{"formula": "Cl2O4PbSb2Sn", "sg": "Amm2", "xc": "HSE06", "remark": "doubtful: it includes the strain energy of another functional's geometry", "excess enthalpy over a mechanical mixture of Cmcm PbSbO2Cl and Cmcm SnSbO2Cl [meV per atom]": -2.454}